Formula, Method, Remark, Result
P6/mmm NbAu2(10-11) on Pbam Ti9Se2(010), r2SCAN+rVV10, -, work of separation 2.45 J/m2; shortest interatomic distance across the interface 2.55 Å; work function of NbAu2 minus that of Ti9Se2 0.685 eV
rhombohedral KLaO2(10-14)/tetragonal MgF2(100) interface, r2SCAN+rVV10, -, work of separation 0.439 J/m2; shortest interatomic distance across the interface 1.94 Å; interface dipole potential -1.62 eV
F-43m InAs(110) on I41/amd HfSiO4(100), r2SCAN+rVV10, -, work of separation 0.817 J/m2; shortest interatomic distance across the interface 2.28 Å; interface dipole potential -0.0850 eV
Ni(001) on YTaO4(−111) (M′-fergusonite structure), r2SCAN+rVV10, this method failed a lab check: a work of adhesion's change between two substrates, work of separation 1.41 J/m2; W_adh (upper limit 2 × metal surface energy) 1.41 J/m2; Young's contact angle 121 °
"Fm-3m Pt(111) on Cmmm BiTi8O7(010), fit 2", r2SCAN+rVV10, -, work of separation 3.74 J/m2; shortest interatomic distance across the interface 2.44 Å; work function of Pt minus that of BiTi8O7 2.69 eV
I4/mcm W2B(101) on R3m GeTe(11-20), r2SCAN+rVV10, this method failed a lab check: work of separation, work of separation 2.73 J/m2
monoclinic La2Si2O7(011)/cubic MgSe(100) interface, r2SCAN+rVV10, -, work of separation 0.818 J/m2; shortest interatomic distance across the interface 2.05 Å; interface dipole potential -3.20 eV
cubic YPd3(111)/hexagonal WS2(0001) interface, r2SCAN+rVV10, this method failed a lab check: work of separation, work of separation 1.12 J/m2
antifluorite Rh2P(111)/orthorhombic YF3(101) interface, r2SCAN+rVV10, this method failed a lab check: work of separation, work of separation 0.483 J/m2
grossite CaAl4O7(110)/monoclinic ZrO2(110) interface, r2SCAN+rVV10, -, work of separation 2.49 J/m2; shortest interatomic distance across the interface 1.72 Å; interface dipole potential -0.205 eV
"cubic Laves phase ScNi2(100)/α-W(100) interface, lattice match 3", r2SCAN+rVV10, -, work of separation 5.22 J/m2; shortest interatomic distance across the interface 2.40 Å; work function of ScNi2 minus that of W -0.0543 eV
Fm-3m SrO(100) on P4/nmm CaHBr(001), r2SCAN+rVV10, -, work of separation 0.248 J/m2; shortest interatomic distance across the interface 3.43 Å; interface dipole potential -0.176 eV